r2SCAN run on substitutional germanium on an molybdenum site in a-Mo₂C, mean over sites (remark: not checked against measurements; a learned potential made the glass; sites were chosen for an easy hop of the host's atom) finished: energy gained on bringing a Mo vacancy from far away to a neighbouring site = 0.08 eV